HSE06 on r2SCAN geometries gives an In atom (bonded to 4 O and 1 H; to 5 O without the defect; 2.27 Å from the defect) at an O vacancy holding one H (charge +1; as H on metal; the missing O was bonded to 2 In and 2 Zn; nearest metals Zn at 1.9 Å, In at 2.2 Å, In at 2.3 Å, Zn at 2.7 Å and In at 3.8 Å) in amorphous In-Zn oxide (In:Zn = 5:1) (remark: such values missed their lab check, which had only other elements; a learned potential made the glass) a nuclear quadrupole interaction constant C_Q(¹¹⁵In) of 157 MHz.
DFT-PBEsol gives the band of the Si-O stretch of OH bonded to Si (mixed with the bend of OH bonded to Si; motion of the slab's own bonds; 5 modes per cell) at the reacting site before the step O-SiMe3* + Sn(NMe2)4 → O-Sn(NMe2)3* + SiMe3(NMe2) (earlier: SiMe3(NMe2) binds at O-H and loses NMe2 as HNMe2) on (101) surface of α-cristobalite SiO₂ with 4.9 Q³ silanols/nm² (1.6 nm² cell) a mean length of the bonds involved in the stretch of 1.641 Å.
binary-encounter-Bethe (BEB) theory on G0W0 levels//ωB97X-D3(BJ) predicts that gaseous TiCl3(NEtMe) (name: trichloro(ethylmethylamido)titanium) (remark: not checked against measurements) has an electron-impact ionisation rate coefficient for Maxwellian electrons at kT = 2 eV of 4.6e-16 m³/s, an electron-impact ionisation rate coefficient for Maxwellian electrons at kT = 3 eV of 4.4e-15 m³/s, an electron-impact ionisation rate coefficient for Maxwellian electrons at kT = 5 eV of 3.1e-14 m³/s and an electron-impact ionisation rate coefficient for Maxwellian electrons at kT = 10 eV of 1.7e-13 m³/s.
PBEsol + harmonic transition-state theory on rescaled r2SCAN geometries and vibrations predicts that helium hopping between interstitial positions in VSi₂ in P6₂22 (in the slowest direction, within the (001) plane) (remark: not checked against measurements; rough, as the barrier is comparable to kT; most of the impurity would be trapped at vacancies, so a measured diffusivity would be lower; reaching this path from the most stable site may cost more) has a log10 of the diffusion coefficient in m²/s at 100 °C of -11.3, a log10 of the diffusion coefficient in m²/s at 400 °C of -9.4, a log10 of the diffusion coefficient in m²/s at 800 °C of -8.5, an Arrhenius activation energy Ea of diffusion at 400 °C of 0.30 eV and a common logarithm of the diffusion frequency factor D₀ in m²/s at 400 °C of -7.1.
LC-ωPBE-D3(BJ)/SMD//B3LYP-D4 predicts that the aqueous oxidation of the Ge-H bond of Ge(SiH3)3-H (a cluster model of SiGe) by H2O2 with HCl (3 further explicit waters, etchant at 1 mol/L, its parts already together, one-step oxidation) (remark: this method missed its lab check; ωB97M-V's barriers for Ge and SiGe are far above those from measured etch rates) has an activation free energy at 25 °C (largest rise from the reactants or any earlier minimum) of 144.7 kJ mol⁻¹ and a lg(k/s⁻¹) per bond from Eyring theory at 25 °C and c(preassociated etchant) = 1 mol/L of -12.6.
DFT-HSE06 gives a defect pair of a gallium substitutional on indium and an aluminum substitutional on indium in cubic In₂O₃ (charge +1, spin 1/2, on the In site with 6 O at a mean 2.18 Å and the In site with 6 O at a mean 2.19 Å, about C1 symmetry, nucleus: Ga with 5 O at 1.91 to 2.06 Å, part of the defect, 2.71 Å from the atom with the most spin) (remark: the sign means little, as η is near 1) a CQ(⁶⁹Ga) of -15.2 MHz and a quadrupolar asymmetry parameter ηQ of 0.93.
r2SCAN-D4//ωB97X-D3(BJ) predicts that the gas-phase reaction Ru(cyclo[CHCHCHCHN])(EtCp) + SiH(OSiH3)3 → RuH(cyclo[CHCHCHCHN]) + Si(OSiH3)3(cyclo[C(CH2CH3)CHCHCHCH]) (second reactant: a molecular model of a hydride; surface modeled: silica) (remark: not checked against measurements) has an enthalpy of the singlet transition state for step 2 of 2 relative to the separated reactants at 298 K of 197.1 kJ mol⁻¹.
r2SCAN molecular dynamics gives one impact of a neutral 15 eV Ar atom on bare germanium (100) with p(2×2) dimer buckling (incident along the normal, on a line that passes 1.00 Å from Ge 1.6 Å below the top and 1.57 Å from Ge 3.0 Å below the top, slab at 0 K) (remark: not checked against measurements; one trajectory, not a mean) a final number of broken substrate bonds of 0.00.
r2SCAN+rVV10 gives the reaction SiH3* → SiH2* + H* (further dissociation; following SiH4 → SiH3* + H*; the grafted Si is bonded to one Al of the surface) on bare Al(111) (1.10 nm² cell) (remark: other bonds change too) a zero-point vibrational contribution to the energy of reaction of -0.02 eV.
PBE0-D3(BJ) on r2SCAN+rVV10 geometries gives one H2 molecule in Sc₂O₃ in the amorphous state (at one cell's bottleneck, in a ring of 4 Sc and 4 O atoms, centred 1.4 Å from the nearest atom of the undisturbed glass, closest contact H to O 1.59 Å) (remark: not checked against measurements; a learned potential made the glass; bonds of the glass change; for the intact gas, which may also react with the glass; a lower path may be missing) a permeation barrier (highest point on the lowest-barrier path through the glass, relative to the free gas) of 2.00 eV and an activation energy for diffusion, from the most stable site to the top of the easiest path through the glass of 1.88 eV.
r2SCAN molecular dynamics gives the recoil ejection of Si from the surface of bare Si(111), with adatoms and rest atoms (2×2) (kick along the outward normal to the Si atom, which has 4 Si-Si bonds to the surface and is outermost, 1.54 nm² cell at 0 K, one trajectory after a recoil of 6.834 eV) a silicon height increase Δh at 8.04 fs of 0.54 Å, a silicon height increase Δh at 17.19 fs of 1.07 Å, a silicon height increase Δh at 26.39 fs of 1.51 Å, a silicon height increase Δh at 40.66 fs of 2.04 Å, a silicon height increase Δh at 59.53 fs of 2.56 Å and a silicon height increase Δh at 82.85 fs of 3.07 Å.
collision-limit rate theory on CCSD(T)//ωB97X-D3(BJ) predicts that the ligand-exchange pathway from HfH₃(CH₃O) + BH₃ to HfH₄ + BH₂OCH₃ in the gas phase (remark: not checked against measurements; no saddle was found, and the real rate may be far lower; the pair may be trapped as a complex) has an upper-bound log₁₀[k∞(100 °C)/(cm³ molec⁻¹ s⁻¹)] of -20.8, an upper-bound log₁₀[k∞(200 °C)/(cm³ molec⁻¹ s⁻¹)] of -18.4, an upper-bound log₁₀[k∞(300 °C)/(cm³ molec⁻¹ s⁻¹)] of -16.8 and an upper-bound log₁₀[k∞(400 °C)/(cm³ molec⁻¹ s⁻¹)] of -15.7.
DFT-HSE06 predicts that interstitial S in rutile SnO2 in P42/mnm (in the lowest form on its migration path) (remark: a rival form or path lies close; not checked against measurements) has a lowest principal elastic dipole moment at charge +2 and EF = Ev (positive sign: defect expands the lattice) of 18.0 eV, a middle eigenvalue of the elastic dipole tensor, charge state +2, EF at the valence band maximum (positive for lattice expansion) of 21.8 eV and a largest principal elastic dipole component, q = +2, Fermi level referenced to and set at the VBM (positive sign for lattice dilation) of 29.6 eV.
r2SCAN+rVV10 predicts that isolated Re atom on substrate-free 1H-WS₂ single layer with a same-side S vacancy pair on nearest-neighbour sites of the upper face (where it lands from above) has a Bader charge on the Re atom of 0.09 e, a Re magnetic moment (Hirshfeld) of 2.32 Bohr magnetons, a net spin magnetization of 3 Bohr magnetons and a d_min(Re–W) of 2.52 Å.
r2SCAN+rVV10//rev-vdW-DF2 predicts that the reaction Ru(EtCp)(dmpd)* → Ru(EtCp)* + dmpd* on Ru(0001) precovered with 7.5 NH per nm² (1.59 nm² cell, dmpd: 2,4-dimethylpentadienyl) (remark: the same calculation in rev-vdW-DF2 missed its lab check on clean surfaces' barriers; the layer has a lower arrangement that the search missed; DFT didn't follow the whole path; it binds differently on the clean surface; the clean surface's value is doubtful) has an ETS(covered) − ETS(clean), both relative to the gas phase of 1.77 eV.
r2SCAN ΔSCF on r2SCAN+rVV10 geometries predicts that a Si atom (in SiH3; bonded to 3 H, and to O of the surface) of the adsorbed product of the step O-H* + SiH3(NiPr2) → O-SiH3* + HNiPr2 on GaAs(110), with one OH on each top Ga and one H on each top As (coverage 0.74 per nm²) (remark: its lab check passed, but had no case like this; the surface is metastable, as it has a lower form; the product may have lower forms) has a Si 2p3/2 binding energy (referenced to the vacuum level of the adsorbate-free surface, calibrated to one measured line) of 105.81 eV.
PBEsol on rescaled r2SCAN geometries gives an isolated [110] wire in vacuum, 0.93 nm in diameter, of TiAl in P4/mmm (indices of the four-atom cell, 12 atoms per repeat, as Al6Ti6) (remark: not checked against measurements) an excess energy with respect to bulk at 0 K of 0.939 eV per atom and an excess energy normalized by the nominal surface area at 0 K of 2.21 J m-2.
r2SCAN-D4/SMD//B3LYP-D4 gives the breaking of the silicon-silicon bond in Si(SiH₃)₃-SiH₃ (a molecular model of silicon) by the OH⁻ ion in water (3 further explicit waters, etchant at 1 mol/L, associative path) (remark: this method missed its lab check) a complexation free energy at 25 °C (reactant complex minus separated reactants) of 33.8 kJ mol⁻¹, a Gibbs free energy change at 25 °C from the separated reactants to transition state 1 (Si-O bond-forming step) of 54.1 kJ mol⁻¹, a relative Gibbs energy of intermediate 1 (adduct, 25 °C, separated reactants = 0) of 50.0 kJ mol⁻¹, a ΔG of the second intermediate vs. separated reactants (bond broken, new group bound to the center, 25 °C) of 48.3 kJ mol⁻¹, a free energy of the H-transfer transition state TS3 relative to the isolated reactants at 25 °C of 53.5 kJ mol⁻¹ and a product-complex free energy at 25 °C, referenced to the free reactants of -45.0 kJ mol⁻¹.
PBEsol ΔSCF on r2SCAN+rVV10 geometries gives an F atom (bonded to 3 Pd of the surface; one of 2 alike) of reacted F2 (split into 2 × F (on Pd)) on adsorbate-free Pd (111) facet (coverage 0.95 per nm²) (remark: its lab check passed, but had no case like this; other products may be lower) a F 1s binding energy (referenced to the Fermi level, calibrated to one measured line) of 682.14 eV.
r2SCAN ΔSCF on r2SCAN+rVV10 geometries gives a C atom (in C12H33N4Zr; bonded to 2 H, N and C; one of 4 alike) of reacted Zr(NEtMe)4 (turned into C12H33N4Zr (with H from the slab, on O)) on amorphous Al₂O₃ with 7.2 OH groups/nm² (coverage 0.45 per nm²) (remark: not checked against measurements; one small patch, and a learned potential made the glass; the surface is metastable, as it has a lower form; other products may be lower) a C 1s core-level shift (CLS) vs. gas-phase TEMAZ C bonded to 2 H, N and C of 0.03 eV, an initial-state part of the C 1s shift (relative to C bonded to 2 H, N and C in gaseous Zr(NEtMe)4) of 0.61 eV and a final-state (screening) part of the C 1s shift (relative to C bonded to 2 H, N and C in gaseous Zr(NEtMe)4) of -0.58 eV.
DFT-HSE06 predicts that a V_O carrying 2 extra H atoms near the Al₂O₃/Ge(001) heterointerface (0.4 Å into the amorphous Al2O3 from interface 1, the upper (001) face of Ge against Al2O3) (remark: one site in one model; includes a wider rearrangement of the stack; its rebonding leaves an atom further out short of a bond; not checked against measurements) has a binding energy relative to 2 free H atoms (positive if bound), Fermi level at the VBM of Ge of 5.78 eV.
PBEsol on HSE06 geometries gives Zn on Ga's site next to Zn on Ga's site in wurtzite GaN in P63mc (charge 0, spin 1, about Cs symmetry, nucleus: Zn with 4 N at 1.99 to 2.06 Å, part of the defect, 2.06 Å from the atom with the most spin, mean of 2 alike) (remark: probably depends on the cell's size; the isotropic part lacks core polarization) an isotropic hyperfine coupling constant of ⁶⁷Zn of -12.3 MHz and an axial hyperfine parameter b(⁶⁷Zn) (where A∥ = a + 2b) of 2.21 MHz.
DD-PBE0 on HSE06 geometries gives La on Hf's site in HfSiO4 in I41/amd (charge +1, spin 1, about C1 symmetry, nucleus: O with 1 Si at 1.60 Å, 1 Hf at 2.12 Å and 1 La at 2.44 Å, 2.42 Å from the atom with the most spin) (remark: the defect's images may have set the spin's place) a ¹⁷O isotropic hyperfine coupling constant of -2.57 MHz, an A_dip(¹⁷O) (A∥ = A_iso + 2A_dip) of -7.37 MHz, a CQ(¹⁷O) of 3.52 MHz and a spin density integrated over the atom's Voronoi cell of 0.080 electrons.
PBEsol on HSE06 geometries gives Co on Si's site in zinc-blende SiGe in F-43m (an ordered alloy, charge -1, spin 1, about Cs symmetry, nucleus: Si with 4 Ge at 2.39 to 2.41 Å, 3.93 Å from the atom with the most spin, mean of 4 alike) (remark: the isotropic part lacks core polarization) an isotropic hyperfine interaction with the ²⁹Si nucleus of -10.0 MHz and an axial component b of the ²⁹Si hyperfine tensor (A∥ = a + 2b) of -1.41 MHz.
r2SCAN ΔSCF on r2SCAN+rVV10 geometries gives a C atom (in C6H14NSi; bonded to H, N and 2 C; one of 2 alike) of reacted SiH3(NiPr2) (split into C6H14NSi (on Ir) and 3 × H (on Ir)) on adsorbate-free Ir (111) facet (coverage 0.98 per nm²) (remark: not checked against measurements; other products may be lower; the hole is probably overscreened in this small cell; a charge-transfer final state, so the main line may lie higher) a core-level C 1s binding-energy shift (relative to C bonded to H, N and 2 C in gaseous SiH3(NiPr2), after adding the adsorbate-free surface's work function) of 0.04 eV.
rev-vdW-DF2 predicts that Al(CH3)3 adsorbed on Al/Rh-terminated RhAl(110) precovered with 7.9 CH3 per nm² (1.01 nm² cell) (remark: an adsorbed state may be short-lived) has a q_ads (Bader) of -0.01 e, a Δφ on adsorption of 0.29 eV and a highest-frequency harmonic mode of the adsorbate of 2997 cm⁻¹.
TASK on r2SCAN geometries predicts that Y-doped GaN (P63mc, 2.78% of Ga sites substituted, 1.2×10²¹ cm⁻³) (periodic array of neutral dopants, at the undoped r2SCAN lattice, no spin-orbit coupling) (remark: not checked against measurements) has a CB group velocity divided by that of the pristine host, corrected for supercell folding and taken at the level one electron per impurity atom would reach of 1, a spectral weight of the unfolded conduction band at the level corresponding to one electron per dopant of 96 %, an Y-derived fraction of the conduction band (CB) at the nominal Fermi level for one electron per impurity of 0.9 % and a projected weight of the undoped conduction band on the atom to be replaced, at the level one electron per dopant would reach of 1.0 %.
r2SCAN on r2SCAN+rVV10 geometries predicts that a C atom (bonded to O and 2 C; one of 2 alike) of intact adsorbed acetylacetone (enol) on fluorinated monoclinic HfO2(001), with 7.6 bridging F per nm² (coverage 0.95 per nm²) (remark: one of several forms of this termination; the surface is metastable, as it has a lower form; less sure, as electrons probably drifted into a level that the hole pulls down) has a QTAIM charge of C in the presence of the core hole, including the hole's charge of -0.44 e and a screening electrons gained by the adsorbate with the core hole (Bader count, which overstates charge transfer) of 0.12.
rev-vdW-DF2 gives an ordered monolayer of the carboxylic acid C12H24O3 (R-COOH → RCOO* + H*, R = 11-hydroxyundecyl, H* on a surface anion) on pristine (101̄0) surface of wurtzite ZnO (4.47 molecules per nm², 3 per cell) (remark: this kind of calculation missed its lab check; such tilts were far too large) an average tail tilt angle from the surface normal of 38 °.
DD-PBE0 on HSE06 geometries gives a defect pair of a silicon substitutional on aluminum and a calcium substitutional on aluminum in wurtzite AlN in P6₃mc (charge +1, spin 1/2, about C1 symmetry, nucleus: Si with 4 N at 1.72 to 1.79 Å, part of the defect, 5.26 Å from the atom with the most spin) (remark: the isotropic part lacks core polarization) an isotropic hyperfine interaction with the ²⁹Si nucleus of -0.04 MHz and an axial component b of the ²⁹Si hyperfine tensor (A∥ = a + 2b) of -0.11 MHz.
RPBE on rescaled r2SCAN geometries predicts that cleavage along a (001) plane doped with Mn at Mo sites in MoSi₂ in I4/mmm (C11b structure, 2.44 Mn per nm² or 1 per 4 primitive cells of the plane, neutral cell, cut between atomic planes 1.33 Å apart, with Si outermost on both sides) (remark: not checked against measurements; may be of another magnetic state) has a change in relaxed ideal work of fracture per Mn atom (energy at the new surface minus that in the bulk, negative if embrittling) of -0.49 eV, a relative change in relaxed W_sep vs. the pure crystal of -4.4 % and an ideal work of separation to form two relaxed surfaces of 4.16 J m-2.
r2SCAN+rVV10 gives the Ru(0001)/w-Al₀.₆₇Sc₀.₃₃N(0001)/Ru(0001) junction in short circuit (8 cation planes thick, ordered alloy with zigzag chains of the rarer cation, hcp Ru strained to fit the film, abrupt single-domain model, with 1 N added for each outermost cation at its top interface, polarized away from the top interface, planes counted from the interface that the polarization points away from) (remark: not checked against measurements) an out-of-plane polar cation–anion displacement δz in cation plane 7 of 0.46 Å and an out-of-plane polar cation–anion displacement δz in cation plane 8 of 0.51 Å.